Calculated properties

LC-ωPBE-D3(BJ)/SMD//B3LYP-D4 with no outer waters gives the aqueous conversion of [NbO(H3SiO4)(OH)3(H2O)]⁻ (distorted octahedral, singlet, ligand bound by 1 O, protonated at O ×3) to [NbO(H2SiO4)(OH)2(H2O)]⁻ (octahedral, singlet, ligand bound by 2 O, protonated at O ×2) (balanced by liquid water; ligand, in any protonation state: silicate) (remark: not checked against measurements) a standard ΔG at 25 °C of 10.2 kJ/mol. LC-ωPBE-D3(BJ)/SMD//B3LYP-D4 with no outer waters predicts that the aqueous conversion of [YCl2(OH)(H2O)4] (pentagonal bipyramidal, singlet) to [YCl2(OH)(H2O)5] (dodecahedral, singlet) (balanced by liquid water) (remark: not checked against measurements) has a standard ΔG at 25 °C of 9.9 kJ/mol. r2SCAN-D4/SMD//B3LYP-D4 with no outer waters gives the aqueous conversion of [Cr(C2H4O7P2)(H2O)4]⁻ (octahedral, quartet, ligand bound by 2 phosphoryl O, protonated at alcohol O) to [Cr(C2H4O7P2)(H2O)3]⁻ (octahedral, quartet, ligand bound by 1 alcohol O and 2 phosphoryl O, protonated at phosphoryl O) (balanced by liquid water; ligand, in any protonation state: 1-hydroxyethane-1,1-diphosphonate) (remark: not checked against measurements) a standard ΔG at 25 °C of 3.3 kJ/mol. ωB97M-V/SMD//B3LYP-D4 with 12 explicit outer waters and a learned potential's vibrations predicts that the aqueous conversion of [Ba(C2H6O7P2)(H2O)6] (capped square antiprismatic, singlet, ligand bound by 1 alcohol OH and 2 phosphoryl O, protonated at coordinated alcohol O and phosphoryl O ×2) to [Ba(C2H6O7P2)(H2O)7] (capped square antiprismatic, singlet, ligand bound by 2 phosphoryl O, protonated at alcohol O and phosphoryl O ×2) (balanced by liquid water; ligand, in any protonation state: 1-hydroxyethane-1,1-diphosphonate) (remark: not checked against measurements; unsure by about 10 kJ/mol) has a standard ΔG at 25 °C of 36.0 kJ/mol. PBE0-D3(BJ)/SMD//B3LYP-D4 with no outer waters predicts that the aqueous conversion of [Ti(C6H4O2)2(H2O)2] (distorted octahedral, singlet, ligand bound by 4 phenolic O) to [Ti(C6H4O2)(C6H5O2)(OH)(H2O)] (octahedral, singlet, ligand bound by 3 phenolic O and 1 phenolic OH, protonated at coordinated phenolic O) (balanced by liquid water; ligand, in any protonation state: catecholate) (remark: not checked against measurements) has a standard ΔG at 25 °C of -0.2 kJ/mol. PBE0-D3(BJ)/SMD//B3LYP-D4 with no outer waters predicts that the aqueous conversion of [SbF(OH)4]²⁻ (distorted square pyramidal, singlet) to [SbOF(OH)2]²⁻ (seesaw, singlet) (balanced by liquid water) (remark: not checked against measurements) has a standard ΔG at 25 °C of -0.5 kJ/mol. ωB97M-V/SMD//B3LYP-D4 with no outer waters gives the aqueous conversion of [BiCl2(OH)(H2O)2] (distorted square pyramidal, singlet) to [BiCl2(OH)(H2O)] (seesaw, singlet) (balanced by liquid water) (remark: not checked against measurements) a standard ΔG at 25 °C of -5.5 kJ/mol. ωB97M-V/SMD//B3LYP-D4 with no outer waters predicts that the aqueous conversion of [La(NH3)(H2O)7]³⁺ (square antiprismatic, singlet) to [La(NH3)(H2O)9]³⁺ (bicapped square antiprismatic, singlet) (balanced by liquid water) (remark: not checked against measurements) has a standard ΔG at 25 °C of 20.6 kJ/mol. r2SCAN-D4/SMD//B3LYP-D4 with no outer waters predicts that the aqueous conversion of [Co(NH3)3(H2O)3]²⁺ (octahedral, quartet) to [Co(NH3)3(H2O)3]²⁺ (octahedral, doublet) (remark: not checked against measurements) has a standard ΔG at 25 °C of 18.7 kJ/mol. LC-ωPBE-D3(BJ)/SMD//B3LYP-D4 with no outer waters predicts that the aqueous conversion of [Ni(C3H4N2)(OH)(H2O)4]⁺ (octahedral, triplet, ligand bound by 1 ring N, protonated at ring N) to [Ni(C3H3N2)(H2O)5]⁺ (octahedral, triplet, ligand bound by 1 ring N) (balanced by liquid water; ligand, in any protonation state: pyrazole) (remark: not checked against measurements) has a standard ΔG at 25 °C of 0.5 kJ/mol. PBE0-D3(BJ)/SMD//B3LYP-D4 with no outer waters predicts that the aqueous conversion of [Cu(C2O4)(OH)]²⁻ (linear, singlet, ligand bound by 1 carboxyl O) to [Cu(C2O4)(OH)]²⁻ (T-shaped, singlet, ligand bound by 2 carboxyl O) (ligand, in any protonation state: oxalate) (remark: not checked against measurements) has a standard ΔG at 25 °C of 5.2 kJ/mol. r2SCAN-D4/SMD//B3LYP-D4 with no outer waters gives the aqueous conversion of [Sn(NO3)(H2O)3]⁺ (roughly square pyramidal, singlet, ligand bound by 2 O) to [Sn(NO3)(H2O)2]⁺ (pyramidal, with the ion at the apex, singlet, ligand bound by 2 O) (balanced by liquid water; ligand, in any protonation state: nitrate) (remark: not checked against measurements) a standard ΔG at 25 °C of 7.2 kJ/mol.